Calculated properties

- ZrPtNiZn in I-4m2, no. 119: r²SCAN cell length a 4.426 Å, lattice constant c 6.260 Å, crystallographic density D_x 11.12 g/cm3, average distance from each atom to its closest neighbor 2.710 Å
- Li2GeSe3 in Imm2, no. 44: PET-MAD-S 1.6 (machine-learned potential) compression modulus 31 GPa